First-principles data

With r2SCAN + SOC, we obtain for SiSe (Cmc21) a spin-splitting energy ΔE (VB) of 19 meV, a conduction band spin-splitting energy of 0.00 meV and a SOC-induced spin-splitting parameter α (conduction band) of 0.11 eV Å.

With r2SCAN, we obtain for La3Mg3Ir2Pt (P-62m) a formation energy per atom of -0.8 eV atom⁻¹.

With r2SCAN+U, we obtain for FeIn2O4 (I41/amd) an electron effective mass m* of 0.27 m₀.

With r2SCAN, we obtain for Ag2Nb4O11 (Cc) a mean Bader atomic volume of silver of 19.0 Å³, a mean Bader atomic volume of niobium of 8.9 Å³ and a mean Bader atomic volume of oxygen of 12.2 Å³.

Calculations on Gd2RuOsP2O2 (P-4m2) with r2SCAN yield a reflectivity for light of wavelength 450 nm of 38 %, a reflectivity for light of wavelength 550 nm of 43 %, a reflectivity for light of wavelength 633 nm of 44 % and a reflectivity for light of wavelength 650 nm of 43 %.

With r2SCAN shifted to the HSE06 gap, we obtain for Sr2InNbO6 (Fm-3m) a n(0) of 2.00, an ion-clamped dielectric constant of 4.01, a real refractive index (589 nm) of 2.05, an Abbe's number of 33, a direct optical absorption onset E_onset at 1 μm⁻¹ of 5.33 eV and a calculated optical absorption onset relative to E_g of 0.08 eV.

Calculations on CaBi2FeO6 (R3) with r2SCAN+U shifted to the HSE06 gap yield a real part of the refractive index at 589 nm with the electric field perpendicular to c of 2.55 and a refractive index along the c axis at 589 nm of 2.43.

Calculations on Lu2CoGe2 (C2/m) with r2SCAN yield a G of 66.0 GPa, a Young's modulus of elasticity of 163 GPa, a negative ratio of transverse to axial strain of 0.24, a mass density of 10 g cm⁻³, a modulus of hydrostatic compression of 103 GPa and an elastic anisotropy (universal index) of 0.10.

Calculations on Th2S3 (Pnma) with r2SCAN yield a modulus of hydrostatic compression of 96.3 GPa.

With r2SCAN+rVV10 shifted to the HSE06 gap, we obtain for VO(PO4) (P4/nmm) a direct optical absorption onset E_onset at 1 μm⁻¹ of 3.32 eV, a calculated optical absorption onset relative to E_g of 0.33 eV, a direct optical absorption onset E_onset at 10 μm⁻¹ of 3.56 eV, an absorption coefficient at 589 nm from direct transitions of 0.00 per μm and an ideal solar cell efficiency for a 0.5 μm thick absorber with direct absorption only of 1.9 %.

Calculations on Rb3AgS2 (R-3c) with r2SCAN+rVV10 yield an avg. Bader charge (Rb) of 0.79 e, an avg. Bader charge (Ag) of 0.07 e and an avg. Bader charge (S) of -1.22 e.

With r2SCAN, we obtain for SrAcCrO4 (I4mm) an average chromium spin moment with its induced spin polarisation included of 2.93 μ_B.

Calculations on Ba2ZnTe2F2 (P-4m2) with r2SCAN yield a band gap E_g neglecting spin-orbit coupling (r2SCAN) of 1.96 eV.

Calculations on Y3RhAg (C2/m) with r2SCAN yield an imaginary part of the interband dielectric function at 0.5 eV of 68, an imaginary part of the interband dielectric function at 0.75 eV of 47, an imaginary part of the interband dielectric function at 1 eV of 35, an imaginary part of the interband dielectric function at 1.25 eV of 29, an imaginary part of the interband dielectric function at 1.5 eV of 24 and an imaginary part of the interband dielectric function at 2 eV of 13.

With HSE06, we obtain for Fr2Fe3F8 (C2/m) a magnitude of the largest Fe magnetic moment within atomic spheres of 3.50 μ_B.

Calculations on BaCo2P2 (I4/mmm) with r2SCAN yield a n(Ba 5p) per atom summed over filled states of 6.0, a Ba 5p-band center vs. E_F (occupied states) of -13.99 eV, a n(Co 3d) per atom summed over filled states of 8.0, a Co 3d-band center vs. E_F (occupied states) of -2.32 eV, a n(P 3p) per atom summed over filled states of 4.0 and a P 3p-band center vs. E_F (occupied states) of -4.27 eV.

With r2SCAN, we obtain for AgS2 (Pa-3) a G of 21.2 GPa, a Young's modulus of elasticity of 57.4 GPa, a negative ratio of transverse to axial strain of 0.35, a mass density of 4.80 g cm⁻³, a modulus of hydrostatic compression of 64.9 GPa and an elastic anisotropy (universal index) of 0.00.

With r2SCAN+rVV10, we obtain for C13H18ClNO2S (P-1) a n(C 2p) per atom summed over filled states of 2.9, an occupied C 2p band centre relative to the VBM of -4.19 eV, a n(H 1s) per atom summed over filled states of 0.7, an occupied H 1s band centre relative to the VBM of -4.73 eV, a n(O 2p) per atom summed over filled states of 4.8 and an occupied O 2p band centre relative to the VBM of -3.17 eV.

With r2SCAN shifted to the HSE06 gap, we obtain for RbTl2RuF8 (P2/m) an index of refraction at 589 nm for light polarized 38° from the c-axis of 1.64, a refractive index at 589 nm for light polarized along b of 1.63 and an index of refraction at 31° to the a-axis for a wavelength of 589 nm of 1.83.

With r2SCAN+U, we obtain for BaMnCr2O8 (P-3m1) a n(O 2p) per atom summed over filled states of 4.8 and an occupied O 2p band centre relative to the VBM of -3.32 eV.

With r2SCAN, we obtain for Pd3In2Sb (Cmcm) an abs(C_Q) for Sb of 55.3 MHz and a highest Sb NQR frequency of 15.9 MHz.

Calculations on Na2BaMn(PO4)2 (P-3m1) with r2SCAN+U yield a n(Ba 5p) per atom summed over filled states of 5.9, an occupied Ba 5p band centre relative to the VBM of -11.03 eV, a n(Mn 3d) per atom summed over filled states of 5.2, an occupied Mn 3d band centre relative to the VBM of -1.79 eV, a n(P 3p) per atom summed over filled states of 1.1 and an occupied P 3p band centre relative to the VBM of -5.73 eV.

Calculations on Sc2HfCo3 (P-3m1) with r2SCAN yield a mean Bader atomic volume of scandium of 10.5 Å³, a mean Bader atomic volume of hafnium of 14.6 Å³ and a mean Bader atomic volume of cobalt of 19.2 Å³.

With r2SCAN+rVV10, we obtain for LiInPu2Cl8 (P2/m) a volume of 29 Å3/atom.